When the reaction O-H* + Ti(NMe2)4 → O-Ti(NMe2)3* + HNMe2 (first ligand exchange) on hydroxylated (010) surface of β-Ga2O3 with terminal and bridging OH densities of 5.8 and 5.8 nm⁻², respectively (A = 1.37 nm² per surface cell) is calculated with r2SCAN+rVV10, the TS distance between the H and N atoms that become bonded is 1.41 Å, the TS distance between the Ti and O atoms that become bonded is 2.24 Å, the R(O-H) in the transition-state geometry, bond broken is 1.12 Å, the R(Ti-N) in the transition-state geometry, bond broken is 2.09 Å and the lower bound on the imaginary frequency of the transition state is 517 cm⁻¹.

We ran r2SCAN+rVV10 on the reaction N-H* + Ga(NMe2)3 → N-Ga(NMe2)2* + HNMe2 (first ligand exchange) on β-Si3N4(0001) surface with 6.0 NH2/nm² and 6.0 NH/nm² (in-plane supercell area of 1.50 nm²) and found that its saddle-point distance R(H···N) of the bond formed in the reaction is 1.35 Å, its saddle-point distance R(Ga···N) of the bond formed in the reaction is 2.02 Å, its saddle-point distance R(N···H) of the bond broken in the reaction is 1.29 Å, its saddle-point distance R(Ga···N) of the bond broken in the reaction is 2.02 Å and its lower bound on the imaginary frequency of the transition state is 1286 cm⁻¹.